[rev-vdW-DF2//r2SCAN+rVV10] Si(111), with one H on each top Si atom, after replacing 5.2 H per nm² by F, removal of one surface atom as SiF(g), 1.15 nm² cell (remark: not checked against measurements; an upper bound): removal energy (at the easiest site found, with any ligands taken from the surface) = 5.55 eV
[RPBE//r2SCAN+rVV10] initially bare Cu(100), after adsorbing 15.8 Br per nm², removal of one surface atom as CuBr2(g), 1.01 nm² cell (remark: not checked against measurements; a rebuilt layer, which a real surface needn't reach; an upper bound): removal energy (at the easiest site found, with any ligands taken from the surface) = 0.67 eV